{"formula": "SrAu2SiSe4", "sg": "I222, No. 23", "xc": "PBEsol+D3", "hole effective mass mh* harmonically averaged over directions [m_0]": 0.491}
{"formula": "K3NbSe2Te2", "sg": "Fmm2, No. 42", "xc": "PBEsol", "hole effective mass mh* harmonically averaged over directions [m_0]": 0.716}
{"formula": "BaCaZn4O6 (barium calcium zinc oxide)", "sg": "C2/m, No. 12", "xc": "PBEsol", "remark": "doubtful", "hole effective mass mh* harmonically averaged over directions [m_0]": 1.029}
{"formula": "Ag2In2GeO6", "sg": "C2/m, No. 12", "xc": "PBEsol", "hole effective mass mh* harmonically averaged over directions [m_0]": 1.685, "modulus of rigidity (Hill average) [GPa]": 30.04, "modulus of elasticity (Hill average) [GPa]": 81.33, "VRH Poisson's ratio": 0.354, "aggregate compressional wave velocity VP [km/s]": 4.568}
{"formula": "SbTeSe", "sg": "C2/m, No. 12", "xc": "HSE06", "remark": "doubtful", "hole effective mass mh* harmonically averaged over directions [m_0]": 0.350}
{"formula": "In2Ga2TeSe2S", "sg": "Pm, No. 6", "xc": "rev-vdW-DF2", "hole effective mass mh* harmonically averaged over directions [m_0]": 0.154, "modulus of rigidity (Hill average) [GPa]": 14.53, "modulus of elasticity (Hill average) [GPa]": 36.57, "highest phonon frequency at q = 0 for the cell used in the calculation [cm⁻¹]": 282.8, "formation energy referenced to the Pm phases of In4TeSe2S and Ga4TeSe2S [meV per atom]": 19.46, "VRH Poisson's ratio": 0.258}
{"formula": "Be6Mn8Si6O24SeS", "sg": "P23", "xc": "HISS", "remark": "not the ground state; doubtful", "hole effective mass mh* harmonically averaged over directions [m_0]": 6.189}
{"formula": "BaAl2O4", "sg": "P21/m", "xc": "mBJ", "remark": "doubtful", "hole effective mass mh* harmonically averaged over directions [m_0]": 2.540}
{"formula": "Cs2CuBrCl6", "sg": "I4/mmm, No. 139", "xc": "PBEsol", "remark": "doubtful", "hole effective mass mh* harmonically averaged over directions [m_0]": 0.463}
{"formula": "Na2TiF6 (sodium hexafluorotitanate)", "sg": "P-31m, No. 162", "xc": "LDA", "remark": "doubtful", "hole effective mass mh* harmonically averaged over directions [m_0]": 2.357}
{"formula": "GeS2 (germanium disulfide)", "sg": "P21/c, No. 14", "xc": "LDA", "hole effective mass mh* harmonically averaged over directions [m_0]": 0.638, "modulus of rigidity (Hill average) [GPa]": 10.28, "modulus of elasticity (Hill average) [GPa]": 26.50, "VRH Poisson's ratio": 0.289, "measured": "GeS2 (amorphous): shear modulus 8.9 GPa, Young's modulus 20 GPa"}
{"formula": "Sr2Pb4TeSe5", "sg": "C2", "xc": "HSE06", "hole effective mass mh* harmonically averaged over directions [m_0]": 0.241, "formation energy referenced to the Immm phases of SrPb2Te3 and SrPb2Se3 [meV per atom]": 9.848}
{"formula": "Sr2CaAsPO8", "sg": "R3m, No. 160", "xc": "r2SCAN", "hole effective mass mh* harmonically averaged over directions [m_0]": 2.694}
{"formula": "Na3NbSe4 (sodium niobium selenide)", "sg": "I-43m, No. 217", "xc": "r2SCAN", "hole effective mass mh* harmonically averaged over directions [m_0]": 0.678}
{"formula": "Rb3K2AgSb2", "sg": "R-3m", "xc": "r2SCAN", "remark": "doubtful", "hole effective mass mh* harmonically averaged over directions [m_0]": 1.052}
{"formula": "Ca6Sn2O", "sg": "Fm-3m", "xc": "r2SCAN", "remark": "doubtful", "hole effective mass mh* harmonically averaged over directions [m_0]": 0.588}
{"formula": "PbBiO2F", "sg": "P21/m", "xc": "rVV10", "remark": "doubtful", "hole effective mass mh* harmonically averaged over directions [m_0]": 1.906}
{"formula": "Mg5STe3Se", "sg": "Cm, No. 8", "xc": "PBEsol", "hole effective mass mh* harmonically averaged over directions [m_0]": 0.560, "formation energy referenced to the Imm2 phases of Mg5SSe4 and Mg5STe4 [meV per atom]": 5.604}
{"formula": "La2GeI2", "sg": "P-3m1, No. 164", "xc": "rVV10", "remark": "doubtful", "hole effective mass mh* harmonically averaged over directions [m_0]": 0.463}
{"formula": "WSSe", "sg": "Pmma, No. 51", "case": "two-dimensional crystal, 1 monolayer", "xc": "r2SCAN+D3(BJ)", "hole effective mass mh* harmonically averaged over directions [m_0]": 0.413}
{"formula": "GaSeF", "sg": "Pnnm, No. 58", "xc": "OFR2", "remark": "doubtful", "hole effective mass mh* harmonically averaged over directions [m_0]": 0.998}
{"formula": "InGa3TeSe2S", "sg": "Pm, No. 6", "xc": "r2SCAN", "hole effective mass mh* harmonically averaged over directions [m_0]": 0.313}
{"formula": "Pb3ZrTiSnO9", "sg": "Cm, No. 8", "xc": "AM05", "hole effective mass mh* harmonically averaged over directions [m_0]": 0.721}
{"formula": "In2Te5 (diindium pentatelluride)", "sg": "C2/m, No. 12", "xc": "rev-vdW-DF2", "remark": "doubtful", "hole effective mass mh* harmonically averaged over directions [m_0]": 0.266}
{"formula": "Bi6SeS5Te3", "sg": "Cm, No. 8", "xc": "LDA", "hole effective mass mh* harmonically averaged over directions [m_0]": 1.272}
{"formula": "InGa5Se2S4", "sg": "Cm, No. 8", "xc": "rVV10", "hole effective mass mh* harmonically averaged over directions [m_0]": 0.223}
{"formula": "Ba2HgO2Br2", "sg": "C2/m, No. 12", "xc": "WC", "remark": "doubtful", "hole effective mass mh* harmonically averaged over directions [m_0]": 2.819}
{"formula": "LaHI2", "sg": "Cmcm", "xc": "r2SCAN+D3(BJ)", "hole effective mass mh* harmonically averaged over directions [m_0]": 1.838}
{"formula": "Ga6Te2Se3S", "sg": "Cm", "case": "sheet, 1 layer", "xc": "PBEsol+D3(BJ)", "hole effective mass mh* harmonically averaged over directions [m_0]": 0.471}
{"formula": "Al5P3AsSb", "sg": "R3m, No. 160", "xc": "r2SCAN", "hole effective mass mh* harmonically averaged over directions [m_0]": 0.294}
{"formula": "Ba2Sr3Au2O8 (barium strontium gold oxide)", "sg": "Fmm2, No. 42", "xc": "r2SCAN", "hole effective mass mh* harmonically averaged over directions [m_0]": 1.522, "formation energy referenced to the I4/mmm phases of Ba5Au2O8 and Sr5Au2O8 [meV per atom]": -0.745}
{"formula": "CaO4Cl2", "sg": "Ccce", "xc": "r2SCAN+D3(BJ)", "hole effective mass mh* harmonically averaged over directions [m_0]": 3.149}